Simulation summary

ferroelectric Pca2_1 Hf$_{0.5}$Zr$_{0.5}$O$_2$(001) film sandwiched between Mo(110) electrodes under short-circuit conditions, 8 cation planes thick, ordered alloy, bcc Mo strained to fit the film, abrupt single-domain model, polarization counted from cubic fluorite, with 1 O added for each outermost cation at its top interface, polarized toward the top interface, at the interface that the polarization points toward by r2SCAN+rVV10 (remark: not checked against measurements) => areal density of O(film)–Mo(electrode) contacts 31.6 per nm², smallest interatomic separation between film-side O and electrode-side Mo 2.04 Å, average O(film)–Mo(electrode) bond length 2.21 Å, areal density of Hf(film)–Mo(electrode) contacts 15.1 per nm², smallest interatomic separation between film-side Hf and electrode-side Mo 2.96 Å, average Hf(film)–Mo(electrode) bond length 3.43 Å